According to HSE, Pt on Ti's site in tetragonal SrTiO3 in I4/mcm (charge +1, spin 1/2, about C1 symmetry, nucleus: O with 1 Pt at 1.93 Å, 1 Ti at 2.07 Å and 3 Sr at 2.64 to 2.78 Å, 1.93 Å from the atom with the most spin) (remark: some of the distortion may be the host's own) has an isotropic part of the ¹⁷O hyperfine tensor of -10.4 MHz, a ¹⁷O anisotropic hfi parameter (A∥ − a)/2 of -22.7 MHz, a ¹⁷O NQCC of -7.09 MHz, an asymmetry parameter η of 0.62, a ∫(ρ↑ − ρ↓) dV over the atom's Voronoi cell of 0.138 electrons and a site-projected net spin of s character (PAW sphere) of 0.002 electrons.
At the RPBE on r2SCAN geometries level, gold diffusion via vacancies in OsAl in #221 (Os-site substitutional–vacancy pair, vacancy also on the Os site) (remark: not checked against measurements) shows a solute–vacancy binding enthalpy at 0 K (positive when the pair is bound) of 0.27 eV.
At the optB88-vdW//rev-vdW-DF2 level, the reaction Ni(CO)2* → Ni(CO)* + CO* on Al-terminated NiAl(100) (remark: the same calculation in rev-vdW-DF2 missed its lab check) shows an E$_{TS}$ − E$_{IS}$, with the adsorbed reactant as initial state of 0.66 eV.
At the GGA-PBEsol level, the band of the Si-Cl stretch of Cl bonded to Si (2 modes per cell) at the reacting site after the step HfCl3* → HfCl2* + Cl* (earlier: HfCl4 dissociates at its bond to Cl) on unpassivated Si(100) reconstructed into asymmetric dimers with p(2×2) periodicity (cell area 1.2 nm²) (remark: the product may have lower forms) shows a ⟨d⟩ of the stretching bonds of 2.084 angstrom.
At the PBEsol ΔSCF on r2SCAN+rVV10 geometries level, an O atom (bonded to C, and to Ge of the surface; accepting an H bond from O) of intact adsorbed hexafluoroacetylacetone (enol) on bare (100)-oriented germanium surface with asymmetric dimers in a primitive (2×2) pattern (adsorbed at a surface density of 0.78 × 10¹⁴ per cm²) (remark: its lab check passed, but had no case like this) shows a BE(O 1s) relative to E$_{vac}$ of the surface prior to adsorption (single-line experimental calibration) of 536.55 eV.
According to r²SCAN, an O atom (bonded to 2 In and 2 Zn; 3.40 Å from the defect) at an O vacancy holding one H (charge -1; as H on metal; the missing O was bonded to 2 In, 1 Ga and 1 Zn; nearest metals Ga at 2.1 Å, In at 2.1 Å, Zn at 2.5 Å, In at 2.5 Å and In at 3.6 Å) in amorphous In-Ga-Zn oxide (In:Ga:Zn = 3:2:1) (remark: not checked against measurements; a learned potential made the glass; metals trap two of the electrons, and in HSE06 such forms are almost never as stable as charge +1; includes a lasting rearrangement of the glass; without the cell's charged background, about 0.2 eV higher per unit of positive charge; with the core hole its sign may differ) has an initial-state O 1s core-level binding energy shift relative to the O average in the defect-free film of 0.24 eV and an O 1s binding energy shift in the initial-state approximation, relative to the same atom without the defect of -0.12 eV.
According to HSE06 on r2SCAN geometries, an O atom (neighbours Zn at 1.95 Å (which has 4 O), In at 2.11 Å (6 O), In at 2.14 Å (6 O); 3.74 Å from the defect) at an O vacancy with one H 2.7 Å away (charge -1; as H on metal; the missing O was bonded to 4 Zn; the metals nearest to the vacant site are Zn at 1.6 Å, Zn at 1.7 Å, Zn at 1.7 Å, Zn at 2.8 Å and Zn at 3.1 Å) in a-InZnO (In:Zn = 1:5) (remark: such values missed their lab check; a learned potential made the glass; metals trap two of the electrons, and in HSE06 such forms are almost never as stable as charge +1) has a ¹⁷O quadrupole coupling constant (C_Q) of -4.48 MHz and an electric field gradient asymmetry parameter of 0.69.
According to RPBE on r2SCAN geometries, the recoil ejection of F from the surface of (110)-oriented aluminum with 1.1 × 10¹⁴ fluorine atoms/cm² added to its bare surface (fluorine at the very top of the slab, attached through 1 F–Al bond, recoiling perpendicularly outward, 0 K, 0.90 nm² cell) (remark: the same calculation in r2SCAN missed its lab check on differences between elements' cohesive energies) has an unrelaxed removal energy of neutral F (all atoms fixed) of 5.24 eV.
According to r2SCAN+rVV10, polar orthorhombic Hf$_{0.5}$Zr$_{0.5}$O$_{2}$ (space group 29) with a cation-site Ce fraction of 12.5% ((001)-oriented film at +2% epitaxial strain, biaxial, one Hf$_{14}$Zr$_{14}$Ce$_{4}$O$_{64}$ special quasirandom structure, uniform switching in which polar layers become spacers and vice versa) (remark: this method missed its lab check; the path passes a structure below both polar states; real films switch at far lower fields) has an intrinsic E$_{c}$ from the steepest slope of the path (forward) of 12.8 MV/cm and a backward intrinsic coercive field (maximum-slope estimate from the switching path) of 14.4 MV/cm.
According to rev-vdW-DF2, a 4-atom Fe cluster on α-cristobalite SiO2(101) with 4.9 F per nm² (lowest form found, unreacted with the surface) (remark: the same calculation in r2SCAN+rVV10 missed its lab check; rests on an intact structure that is metastable against reacting with the surface) has an E$_{b}$ = [n E$_{adatom}$/slab − E$_{cluster}$/slab − (n − 1) E$_{slab}$]/n of 2.21 eV, an E$_{detach}$ (one atom to an isolated adatom) of 3.57 eV, a per-atom energy with the bulk metal as zero of 2.66 eV, a mean adsorption energy per atom relative to free atoms (positive = exothermic) of 2.37 eV and a fragmentation energy into adsorbed clusters of 2 and 2 atoms of 3.60 eV.
At the HSE06 ΔSCF on r2SCAN geometries level, the silicon–fluorine complex ($\mathrm{Si_{La}}$–$\mathrm{F_{O}}$) in A-type La$_{2}$O$_{3}$ (charge +2, on the O site with 6 La at 2.73 Å, atom: Si with 4 O at 1.65 to 1.68 Å, part of the defect) (remark: such values missed their lab check; the frozen core may make Si's shifts 10 to 20% too large) shows a Si 2p binding energy minus that of silicon substituting for lanthanum in charge state +1 of 0.10 eV.
According to r2SCAN+rVV10 + transition-state theory with a kT/h prefactor, a normal Hf-O bond near the interface of (001) monoclinic HfO$_{2}$ on amorphous SiO$_{2}$ (0.3 Å into the monoclinic HfO2 from interface 1, total charge 0, reaction: Hf-O + H2S → Hf-SH + H-O) (remark: one path at one site in one model; not checked against measurements) has a common logarithm of the forward rate coefficient in s⁻¹, with zero-point correction, at 125 °C of 5.6, a common logarithm of the forward rate coefficient in s⁻¹, with zero-point correction, at 400 °C of 8.8, a zero-point-corrected log10 of the reverse reaction rate in s⁻¹ at 125 °C of 9.2 and a zero-point-corrected log10 of the reverse reaction rate in s⁻¹ at 400 °C of 10.9.
According to RPBE//rev-vdW-DF2, the dissociation of adsorbed SiHCl$_{3}$ into adsorbed SiHCl$_{2}$ and Cl on F-covered, Si-terminated tetragonal MoSi$_{2}$(112) (14.5 F nm⁻²) (surface cell area 1.24 nm²) (remark: the surface itself rearranges; the layer has a lower arrangement that the search missed; the layer rearranges into a higher form than its reference, and a lower one may exist; may include a further rebuilding of the surface; the reactant is unbound in this method, so this means little) has an E$_{TS}$ − E$_{IS}$, with the adsorbed reactant as initial state of 4.15 eV.
According to PBEsol on HSE06 geometries, the silicon–aluminum complex ($\mathrm{Si_{Hf}}$–$\mathrm{Al_{Hf}}$) in ordered Hf$_{0.5}$Zr$_{0.5}$O$_{2}$ in #7 (polar o-phase, (001) planes stacked Hf/Zr/Hf/Zr, q = 0, spin state S = 1/2, local symmetry ~C1) (remark: a lower, rearranged state exists) has an integrated spin density summed over all Al sites of -0.01 electrons, an integrated spin density summed over all Hf sites of 0.00 electrons, an integrated spin density summed over all O sites of 1.01 electrons, an integrated spin density summed over all Si sites of 0.00 electrons and an integrated spin density summed over all Zr sites of -0.01 electrons.
At the r2SCAN+rVV10 level, the band of the Mo-Cl stretch of Cl bonded to Mo (one mode per cell) at the reacting site after the step MoOCl4 → MoOCl3* + Cl* on uncovered (111) face of iridium (cell area 1.0 nm²) (remark: such values missed their lab check in r2SCAN+rVV10; the product may have lower forms) shows a wave number (harmonic) of 387 cm⁻¹.
According to r²SCAN, the 24 Zn atoms in a-GaZnO (Ga:Zn = 2:1) (defect-free, melt-quenched sample 4) (remark: such values missed their lab check; a learned potential made the glass) has a site-averaged absolute value of C_Q for ⁶⁷Zn (all Zn sites) of 19.7 MHz and a mean absolute ⁶⁷Zn quadrupolar coupling constant C_Q over the 23 sites coordinated by 4 O atoms of 18.6 MHz.